[PBE] TiNbSiGe (Pmm2): N(E) within ~0.2 eV of EF = 0.545 states/eV per atom
[PBEsol] In6P5As (C222), (001)-plane biaxial strain: +2.4%: volume per atom = 26 Å3/atom